Computed values

Calculations on gaseous MnMe (name: methylmanganese) with ωB97X-D3(BJ) (remark: a ground state's spin is unsure) yield a d(Mn–C) of 2.120 angstrom.